Computed values

rhodium (Fm-3m, cubic), close-packed A-step edge (square microfacet) on the (111) face, not reconstructed, height of one monolayer / RPBE on rescaled PBEsol geometries (remark: the same calculation in r2SCAN+rVV10 missed its lab check) / ratio of this step's formation energy per length to that of the close-packed B-type step with a triangular microfacet 1.11 / formation energy per unit step length extrapolated to the non-interacting step limit from terrace widths between 6.2 and 13.1 Å 161.7 meV/Å
copper (Fm-3m, cubic), step running along the [001] direction on the (110) facet, not reconstructed, height of one monolayer / r2SCAN+rVV10 on rescaled PBEsol geometries (remark: this method missed its lab check; not converged with the slab's thickness or the k-mesh; sensitive to numerical error, as the lowest step costs so little) / step energy ratio β/β_[1-10] (per unit length) 7.50
tungsten (Im-3m, cubic), step running along the [1-10] direction on the (110) facet, not reconstructed, height of one monolayer / LDA on rescaled PBEsol geometries (remark: the same calculation in r2SCAN+rVV10 missed its lab check) / step energy ratio β/β_[1-11] (per unit length) 1.13 / formation energy per unit step length extrapolated to the non-interacting step limit from terrace widths between 4.7 and 14.2 Å 237.8 meV/Å